Simulation summary

Interstitial Ta (Ta_i) diffusion in TiSi (titanium monosilicide) (Pnma, No. 62) (cell edges ordered b < c < a) was studied in r²SCAN, where its Q_Bader(Ta), lowest-energy state equals 0.58 e, its Ta magnetic moment in the lowest-energy configuration equals 0.04 μ_B, its relaxation volume in the lowest-energy state equals 26.4 Å³, its minimum Ta-Si distance in the ground state equals 2.49 Å and its minimum Ta-Ti distance in the ground state equals 2.58 Å.

A surface Ta atom (bonded to 10 Ta, and to Cl of the adsorbate; 0.1 Å above the adsorbate-free surface's top heavy atom; one of 6 alike) beside reacted Cl2 (split into 2 × Cl (on Ta)) on Ta(110) (clean surface) (adsorbate coverage of 0.81 per nm²) was studied in r2SCAN on r2SCAN+rVV10 geometries (remark: other products may be lower), where its atoms-in-molecules (AIM) charge on Ta in the ground state equals 0.08 e, its q_Bader(Ta) with the core hole (hole charge included) equals -0.60 e and its spread of initial-state Ta 4f7/2 binding-energy shifts over like sites (maximum minus minimum) equals 0.16 eV.